Computed values

the gas-phase dissociation InCl(NEt2)⁺ → In(NEt2)⁺ + Cl was studied in ωB97M-V//ωB97X-D3(BJ) (remark: not checked against measurements; the ion is at best metastable), where its energy of dissociation at 0 K equals 2.31 eV. Within ωB97M-V//ωB97X-D3(BJ), O⁺ elimination from PO(OH)⁺ in vacuum to yield P(OH) (remark: not checked against measurements; unsure, as CCSD(T) disagrees) is found to have an energy of dissociation at 0 K of 10.03 eV. the gas-phase dissociation Ge(OMe)3⁺ → Ge(OMe)2⁺ (rearranged) + OCH3 was studied in ωB97M-V//ωB97X-D3(BJ) (remark: not checked against measurements), where its energy of dissociation at 0 K equals 3.17 eV. loss of Br⁻ from gaseous RhBr(CO)3⁻ to give Rh(CO)3 was studied in ωB97M-V//ωB97X-D3(BJ) (remark: not checked against measurements), where its energy of dissociation at 0 K equals 1.46 eV. Within ωB97M-V//ωB97X-D3(BJ), the gas-phase dissociation SnH3⁻ → SnH2 + H⁻ (remark: not checked against measurements) is found to have an energy of dissociation at 0 K of 3.13 eV. Within ωB97M-V//ωB97X-D3(BJ), loss of H⁻ from gaseous CrO2H2⁻ to give CrO2H (remark: not checked against measurements; unsure, as CCSD(T) disagrees; the double hybrid and the other functionals disagree) is found to have an energy of dissociation at 0 K of 4.73 eV. Within ωB97M-V//ωB97X-D3(BJ), the gas-phase dissociation ZrCpBr3⁺ → ZrBr3⁺ + Cp (remark: not checked against measurements) is found to have an energy of dissociation at 0 K of 2.77 eV. Within ωB97M-V//ωB97X-D3(BJ), loss of H⁻ from gaseous IrHCl3⁻ to give IrCl3 (remark: not checked against measurements) is found to have an energy of dissociation at 0 K of 5.43 eV. Within ωB97M-V//ωB97X-D3(BJ), the gas-phase dissociation SeH(NEtMe)⁻ (in loosely held pieces) → SeH + NEtMe⁻ (remark: not checked against measurements) is found to have an energy of dissociation at 0 K of 1.88 eV. Within ωB97M-V//ωB97X-D3(BJ), anion dissociation (SeOF⁻ → SeF⁻ + O, gas phase) (remark: not checked against measurements) is found to have an energy of dissociation at 0 K of 3.81 eV. the gas-phase dissociation MgH(tBu)⁻ → MgH⁻ + tBu was studied in ωB97M-V//ωB97X-D3(BJ) (remark: not checked against measurements), where its energy of dissociation at 0 K equals 1.40 eV. the gas-phase dissociation ZnEt⁻ → Zn + C2H5⁻ was studied in ωB97M-V//ωB97X-D3(BJ) (remark: not checked against measurements), where its energy of dissociation at 0 K equals 1.44 eV.